rev-vdW-DF2 run on SiH2N(CH3)2 on the silicon-terminated (021) surface of C49-phase TiSi2 (lattice parameters a < c < b) (remark: this method missed its lab check) finished: formation energy referenced to gas-phase CH4, NH3, SiH4 and H2 = 0.35 eV
RPBE//rev-vdW-DF2 run on Ru(dmbd)(CO)2 adsorbed on Ru(0001), dmbd: 2,3-dimethylbutadiene (remark: the same calculation in rev-vdW-DF2 missed its lab check) finished: formation energy taking Ru(s), CH4(g), H2O(g) and H2(g) as the reference states = 9.25 eV
RPBE//rev-vdW-DF2 run on Pt(111) with adsorbed CH2N (remark: the same calculation in rev-vdW-DF2 missed its lab check) finished: formation energy w.r.t. CH4(g) + NH3(g) + H2(g) = 2.42 eV
RPBE//rev-vdW-DF2 run on Ti(cyclo[CCHCHCHCH]) adsorbed on N/Ti-terminated TiN(100) (remark: the same calculation in rev-vdW-DF2 missed its lab check) finished: energy of formation from Ti(s), CH4(g) and H2(g) = 7.27 eV
optB88-vdW//rev-vdW-DF2 run on SiH adsorbed on Mo(321) (remark: the same calculation in rev-vdW-DF2 missed its lab check; some starts fell apart, so it may be short-lived) finished: E_f (vs. SiH4(g), H2(g)) = -1.69 eV
optB88-vdW//rev-vdW-DF2 run on SiN(C(CH3)(NCH3))(CH3) adsorbed on Co/Si-terminated CoSi(100) (remark: the same calculation in rev-vdW-DF2 missed its lab check) finished: formation energy referenced to gas-phase CH4, NH3, SiH4 and H2 = 2.65 eV
RPBE//rev-vdW-DF2 run on CH2CCH adsorbed on the (111) facet of CoSi2 with Si as the terminating layer (remark: the same calculation in rev-vdW-DF2 missed its lab check) finished: E_f (vs. CH4(g), H2(g)) = 4.45 eV
rev-vdW-DF2 run on Ir(111) with adsorbed SiH2 (remark: this method missed its lab check) finished: E_f (vs. SiH4(g), H2(g)) = -1.70 eV